First-principles data

free-standing ZrO2 slab (parent phase: polar orthorhombic Pca21, orientation: (110), cation layers: 8), polar c axis, coverage of 3 H2O per 37 Å² on each face by LDA on r²SCAN+rVV10 geometries (remark: the same calculation in r2SCAN+rVV10 missed its lab check) -> surface energy (mean of both faces, relative to the crystal and free H2O at 0 K) -0.7 J m⁻², reaction energy per H2O taken up by the bare film (negative if exothermic) -1.877 eV
slab model of the monoclinic HfO2 (011) surface (P21/c, free-standing, 6 cation layers), clean slab by r²SCAN+rVV10 (remark: not checked against measurements) -> surface energy (mean of both faces) 2.0 J m⁻², relative energy ΔE referenced to monoclinic P21/c bulk 766.7 meV per cation, magnitude of the vacuum potential step across the slab 0.00 eV
a free-standing (001) film of 8 cation layers cut from polar orthorhombic (Pca21) Hf0.5Zr0.5O2, polar axis c, Hf and Zr in alternate planes, with 1 × (OH⁻ added on the positive face and H⁺ added on the negative face) per 26 Å² cell by PBEsol on r²SCAN+rVV10 geometries (remark: not checked against measurements) -> surface energy (mean of both faces, relative to the crystal and free H2O at 0 K) 1.2 J m⁻², excess energy over the bulk monoclinic (P21/c) polymorph and free H2O molecules at 0 K 302.6 meV per cation, polymorph energy of the bulk from which the slab was cut, measured from the monoclinic (P21/c) bulk 55.8 meV per cation